TM gives ScHf4Ti (Amm2, no. 38) (-1.2% biaxial strain in the (100) plane) a density of states N(E) averaged over approximately E_F ± 0.2 eV of 0.723 states/eV per atom, a ΔE vs. the undeformed cell of 4.359 meV/atom and an average in-plane stress (tensile positive) of -2.537 GPa. PET-OMAD-S (machine-learned potential) predicts that infinite-layer SrCuO2 (P4/mmm) has an incompressibility of 119 GPa. DFT (r2SCAN) gives VPt3Zn2 (P4/mmm) a unit-cell parameter a of 2.783 Å, a c of 10.95 Å, a crystallographic density D_x of 15.02 g/cm^3 and a mean nearest-neighbor separation of 2.667 Å. PBEsol+D3(BJ) predicts that AgGaTe2 (I-42d, no. 122) (+3.6% shear strain between [100] and [001]) has a softest optical mode frequency at q = 0 (negative if unstable) of 25.68 cm⁻¹. hybrid DFT (HSE06) predicts that Ni2AuIn (P4/mmm, no. 123) (remark: doubtful: the average over energy may be far from the value at the Fermi level itself, and can even change the other way) has a density of states N(E) averaged over approximately E_F ± 0.2 eV of 0.186 states/eV per atom. DFT (PBEsol) gives Cd4SrO5 (I4/m, no. 87) an incompressibility of 129 GPa. PET-OMat-S (machine-learned potential) gives Mg3Y3ZnSi2 (P-62m) (remark: without LO-TO splitting) a highest-frequency Γ mode without LO–TO splitting of 295 cm⁻¹. PBEsol+SOC predicts that YZn2Ge2 (P-3m1) has a density of states N(E) averaged over approximately E_F ± 0.2 eV of 0.396 states/eV per atom. DFT (PBEsol) gives LuLi2GaS4 (I-4, no. 82) a calculated minimum direct band gap of 3.132 eV. evGW0@r²SCAN gives LiBiSSe (R3m, no. 160) a calculated minimum direct band gap of 1.964 eV. DFT (PBEsol) gives SrGaPO (P3m1, no. 156) a C13 of 43.48 GPa, a C33 of 108.3 GPa, a C44 of 37.56 GPa, a VRH Poisson's ratio of 0.272, a longitudinal wave velocity of the polycrystalline aggregate of 5.372 km s⁻¹ and a transverse acoustic velocity v_T in polycrystalline form of 3.008 km s⁻¹. optB88-vdW gives TiAgNiAl (F-43m, no. 216) a density of states N(E) averaged over approximately E_F ± 0.2 eV of 0.580 states/eV per atom and a Fermi-surface average of v_F of 3.221 10⁵ m/s. DFT-LDA predicts that BaSr2As2 (P-3m1) has a volume of 33.5 Å³ per atom. DFT (r2SCAN) gives ordered Si0.5Sn0.5 (Cm, no. 8) (at 6 GPa) a softest optical mode frequency at q = 0 (negative if unstable) of 34.71 cm⁻¹. DFT (r2SCAN) predicts that MgCdZn2S4 (P-42m) (+2% biaxial strain in the (001) plane) has a ΔE vs. the undeformed cell of 3.654 meV/atom and an average in-plane stress (tensile positive) of 1.321 GPa. GFN1-xTB (tight binding) gives CoSi (Pnma, no. 62) (+1% uniaxial strain along [010], other dimensions held) (remark: doubtful: it relaxed to a cell whose proportions differ from the given one's by over 8%) a ΔE vs. the undeformed cell of 0.721 meV/atom and a stress along the uniaxial loading direction (positive for tension) of 1.719 GPa.